DFT results

- alpha-quartz GeO2 (P3121), vacancy of O next to a vacancy of O, charge -1, spin 1/2, about C2 symmetry, nucleus: Ge with 3 O at 1.80 to 1.82 Å, 2.74 Å from the atom with the most spin, mean of 2 alike: DD-PBE0 on HSE06 geometries (remark: the isotropic part lacks core polarization) ⁷³Ge isotropic HF parameter a -441 MHz, ⁷³Ge axial hyperfine parameter b (defined by A∥ = a + 2b) -6.80 MHz